According to r²SCAN, hexagonal scandium indium tin nitride Sc4InSnN2 [P-6m2] has a formation energy of -1.37 eV/atom.

According to r²SCAN, LaAg6Ga2 [P4/mmm] has a states at the Fermi level of 0.40 per eV per atom.